Computed values

According to r2SCAN, monoclinic SrHg₂O₂Cl₂ (No. 14) has a hole eff. mass (9° from c) of 2.7 mₑ, a hole effective mass along b of 5.2 mₑ and a hole effective mass at 9° from the a* axis of 30 mₑ.

At the r2SCAN level, orthorhombic Be₃WN₄ (beryllium tungsten nitride) (No. 31) shows an enthalpy of formation of -0.98 eV atom⁻¹.

At the r2SCAN level, orthorhombic Y₂In₅Ge (yttrium indium germanide) (No. 47) shows an enthalpy of formation of -0.50 eV atom⁻¹.

According to r2SCAN + SOC, GdCuW2O8 (P-1) has a μ₀M_spin of 0.54 T.

According to r2SCAN+U+rVV10, cubic Fr₂NaMoCl₆ (francium sodium molybdenum chloride) (No. 225) has a zz component of the Fr electric-field-gradient tensor in its principal axis system of 0.009 ×10²¹ V/m², an asymmetry parameter of the electric field gradient at Fr of 0.00, a zz component of the Na electric-field-gradient tensor in its principal axis system of 0.00 ×10²¹ V/m², a zz component of the Mo electric-field-gradient tensor in its principal axis system of 0.00 ×10²¹ V/m², a zz component of the Cl electric-field-gradient tensor in its principal axis system of 11.4 ×10²¹ V/m² and an asymmetry parameter of the electric field gradient at Cl of 0.00.

At the r2SCAN shifted to the HSE06 gap level, tetragonal BaSrCu₂O₄ (barium strontium copper oxide) (No. 123) shows a n(E ⊥ c) at 589 nm of 3.73 and a real part of the refractive index for E ∥ c at 589 nm of 2.04.

At the r2SCAN level, orthorhombic intermetallic TiVCr (No. 38) shows a titanium 3d occupation number per atom of 2.8, an EF-referenced center of mass of the occupied Ti 3d partial DOS of -1.03 eV, a vanadium 3d occupation number per atom of 4.0, an EF-referenced center of mass of the occupied V 3d partial DOS of -1.27 eV, a chromium 3d occupation number per atom of 5.3 and an EF-referenced center of mass of the occupied Cr 3d partial DOS of -1.51 eV.

According to r2SCAN, orthorhombic intermetallic SrCa₂Cu (No. 63) has a mean Bader atomic volume of strontium of 28.8 Å³, a mean Bader atomic volume of calcium of 29.5 Å³ and a mean Bader atomic volume of copper of 54.1 Å³.

At the r2SCAN level, trigonal Zr₆N (zirconium nitride) (No. 162) shows a reflectance at a wavelength of 450 nm of 55 %, a reflectance at a wavelength of 550 nm of 58 %, a reflectance at a wavelength of 633 nm of 58 % and a reflectance at a wavelength of 650 nm of 58 %.

According to r2SCAN, Ir-193 Moessbauer spectrometry of hexagonal Mg₄Ir₂GaSi (magnesium iridium gallium silicide) (No. 187) has a mean IS (vs. metallic Ir) of 0.63 mm/s.

At the r2SCAN level, monoclinic intermetallic ZrV₃Rh₆ (No. 11) shows a shortest V–Rh distance of 2.49 Å and a shortest Zr–Rh distance of 2.68 Å.

At the r2SCAN+rVV10 shifted to the HSE06 gap level, monoclinic MnIn₂Zr₂Se₆ (manganese indium zirconium selenide) (No. 12) shows a n(0) of 3.49, an ε_inf of 12.2, an index of refraction at 589 nm of 3.44, a Δn(λ → ∞) of 0.412, a birefringence value (Δn) at λ = 589 nm of 0.363 and a threshold energy for direct absorption of 1 per micrometer of 1.07 eV.